| Compound | Space group | System | Theory | Remark | Substitution energy [eV] |
|---|---|---|---|---|---|
| hexagonal chromium disilicide | - | Si-site Co (Co_Si), substituted fraction x = 1/18 | r²SCAN | - | 1.00 |
| trigonal SrMg2H6 | P-31m, no. 162 | Mg-site Ca (Ca_Mg), substituted fraction x = 1/6 | HSE06 | - | -0.31 |
| monoclinic Zn7Se2Te5 | Cm, no. 8 | Te-site Sb (Sb_Te) (site 1 of 5), substituted fraction x = 1/15 | HSE06 | doubtful: it includes the strain energy of another functional's geometry | 1.93 |
| Ba2NH | R3m | P substituting for N, 1 in 7 | PBEsol | - | -0.19 |
| LaZn3In | C2/m | Ga substituting for Zn (4-fold site), 1 in 18 | HSE06 | - | -0.45 |
| tetragonal SnGeSi2O8 | P-4, no. 81 | O-site N (N_O) (next to 1 Si), substituted fraction x = 1/16 | HSE06 | doubtful: it includes the strain energy of another functional's geometry | 4.97 |
| rhombohedral SrRuIr2Ga4 | R-3m, no. 166 | Sr-site Na (Na_Sr), substituted fraction x = 1/4 | r²SCAN | - | 1.60 |
| orthorhombic ScIn2AlN4 | Amm2, no. 38 | Sc-site Mg (Mg_Sc), substituted fraction x = 1/4 | r²SCAN | - | 3.73 |
| chalcopyrite-type zinc germanium phosphide | - | Zn-site As (As_Zn), substituted fraction x = 1/8 | SCAN+rVV10 | doubtful: it includes the strain energy of another functional's geometry | 3.40 |
| monoclinic Ag2HgSiSe3Te | Cm, no. 8 | Se-site S (S_Se) (site 2 of 2), substituted fraction x = 1/12 | optPBE-vdW | doubtful: it includes the strain energy of another functional's geometry | -0.33 |
| stannite copper zinc germanium selenide | - | Cu-site Ta (Ta_Cu), substituted fraction x = 1/8 | HSE06 | doubtful: it includes the strain energy of another functional's geometry | 2.67 |
| Ge7Si7C2 | P1 | B substituting for C (next to 4 Si), 1 in 4 | SevenNet-0 (machine-learned potential) | - | -1.03 |